Computed values

3C-carborundum, C vacancy defect next to C-site B (VC–BC), minimum-energy configuration at every charge state
functional: DFT-HSE06
remark: not checked against measurements
lowest of the three principal elastic dipole components, charge -1, Fermi level pinned to the VBM (positive = lattice dilation): -6.1 eV
P2 (principal elastic dipole components ordered P1 ≤ P2 ≤ P3, positive = expansive), q = -1, EF = E_VBM: -3.8 eV
P1 in the -1 charge state for EF = Ev (elastic dipole principal values ordered P1 ≥ P2 ≥ P3, positive for dilatation of the crystal): 20.7 eV

bixbyite indium sesquioxide, In-site Pd (PdIn), minimum-energy configuration at every charge state
functional: DFT-r2SCAN
remark: the supercell may bias an open shell's anisotropy; not checked against measurements
lowest principal elastic dipole moment at charge 0 (positive sign: defect expands the lattice): -6.0 eV
intermediate eigenvalue of the elastic dipole tensor in charge state 0 (positive for lattice expansion): -3.3 eV
largest principal value of the elastic dipole tensor in charge state 0 (positive for lattice expansion): -0.9 eV

indium gallium zinc oxide (InGaZnO₄) in No. 10, O vacancy defect next to Zn-site Li (VO–LiZn), ordered cations, ground-state configuration in each charge state
functional: DD-r²SCAN
remark: not checked against measurements
lowest of the three principal elastic dipole components, charge +1, Fermi level pinned to the VBM (positive = lattice dilation): -3.7 eV
P2 (principal elastic dipole components ordered P1 ≤ P2 ≤ P3, positive = expansive), q = +1, EF = E_VBM: -0.7 eV
P1 in the +1 charge state for EF = Ev (elastic dipole principal values ordered P1 ≥ P2 ≥ P3, positive for dilatation of the crystal): 1.0 eV

ZrSiO4 in I41/amd, vacancy of Zr next to interstitial H, in its lowest form at each charge
functional: DFT-r2SCAN
remark: not checked against measurements
lowest of the three principal elastic dipole components, charge -1, Fermi level pinned to the VBM (positive = lattice dilation): -2.7 eV
P2 (principal elastic dipole components ordered P1 ≤ P2 ≤ P3, positive = expansive), q = -1, EF = E_VBM: 8.7 eV
P1 in the -1 charge state for EF = Ev (elastic dipole principal values ordered P1 ≥ P2 ≥ P3, positive for dilatation of the crystal): 13.2 eV

m-hafnium dioxide, H interstitial next to an O vacancy defect (Hᵢ–Vac_O), minimum-energy configuration at every charge state
functional: DFT-r2SCAN
remark: not checked against measurements
lowest of the three principal elastic dipole components, charge -1, Fermi level pinned to the VBM (positive = lattice dilation): -5.1 eV
P2 (principal elastic dipole components ordered P1 ≤ P2 ≤ P3, positive = expansive), q = -1, EF = E_VBM: -1.5 eV
P1 in the -1 charge state for EF = Ev (elastic dipole principal values ordered P1 ≥ P2 ≥ P3, positive for dilatation of the crystal): 7.6 eV

sphalerite-type cadmium(II) telluride, H interstitial (Hᵢ), at the global minimum of its migration energy profile
functional: DFT-r2SCAN
remark: not checked against measurements
lowest of the three principal elastic dipole components, charge +1, Fermi level pinned to the VBM (positive = lattice dilation): 5.1 eV
P2 (principal elastic dipole components ordered P1 ≤ P2 ≤ P3, positive = expansive), q = +1, EF = E_VBM: 5.1 eV
P1 in the +1 charge state for EF = Ev (elastic dipole principal values ordered P1 ≥ P2 ≥ P3, positive for dilatation of the crystal): 6.0 eV

α-quartz GeO2 in P3121, F on O's site, in its lowest form at each charge
functional: DFT-r2SCAN
remark: not checked against measurements
lowest of the three principal elastic dipole components, charge +1, Fermi level pinned to the VBM (positive = lattice dilation): -2.0 eV
P2 (principal elastic dipole components ordered P1 ≤ P2 ≤ P3, positive = expansive), q = +1, EF = E_VBM: -0.1 eV
P1 in the +1 charge state for EF = Ev (elastic dipole principal values ordered P1 ≥ P2 ≥ P3, positive for dilatation of the crystal): 1.9 eV

β-Si3N4 in P63/m, interstitial Fe, in the lowest form on its migration path
functional: DFT-r2SCAN
remark: the supercell may bias an open shell's anisotropy; not checked against measurements
lowest principal elastic dipole moment at charge 0 (positive sign: defect expands the lattice): -0.3 eV
intermediate eigenvalue of the elastic dipole tensor in charge state 0 (positive for lattice expansion): -0.3 eV
largest principal value of the elastic dipole tensor in charge state 0 (positive for lattice expansion): 8.3 eV

HfZrO4 in Pc, vacancy of O next to a vacancy of O, an ordered alloy, in its lowest form at each charge
functional: DFT-HSE06
remark: not checked against measurements
lowest principal elastic dipole moment at charge 0 (positive sign: defect expands the lattice): -8.9 eV
intermediate eigenvalue of the elastic dipole tensor in charge state 0 (positive for lattice expansion): -3.9 eV
largest principal value of the elastic dipole tensor in charge state 0 (positive for lattice expansion): -2.8 eV

B4 zinc(II) oxide, O-site As (AsO), minimum-energy configuration at every charge state
functional: DFT-r2SCAN
remark: not checked against measurements
lowest principal elastic dipole moment at charge 0 (positive sign: defect expands the lattice): 12.7 eV
intermediate eigenvalue of the elastic dipole tensor in charge state 0 (positive for lattice expansion): 15.6 eV
largest principal value of the elastic dipole tensor in charge state 0 (positive for lattice expansion): 15.8 eV

germanium-I, O interstitial next to the H interstitial (Oᵢ–Hᵢ), minimum-energy configuration at every charge state
functional: DFT-r2SCAN
lowest of the three principal elastic dipole components, charge +1, Fermi level pinned to the VBM (positive = lattice dilation): 4.4 eV
P2 (principal elastic dipole components ordered P1 ≤ P2 ≤ P3, positive = expansive), q = +1, EF = E_VBM: 5.2 eV
P1 in the +1 charge state for EF = Ev (elastic dipole principal values ordered P1 ≥ P2 ≥ P3, positive for dilatation of the crystal): 16.9 eV

cassiterite (stannic oxide), Sn-site Y (YSn), minimum-energy configuration at every charge state
functional: DFT-r2SCAN
remark: not checked against measurements
lowest of the three principal elastic dipole components, charge -1, Fermi level pinned to the VBM (positive = lattice dilation): 8.7 eV
P2 (principal elastic dipole components ordered P1 ≤ P2 ≤ P3, positive = expansive), q = -1, EF = E_VBM: 15.8 eV
P1 in the -1 charge state for EF = Ev (elastic dipole principal values ordered P1 ≥ P2 ≥ P3, positive for dilatation of the crystal): 16.1 eV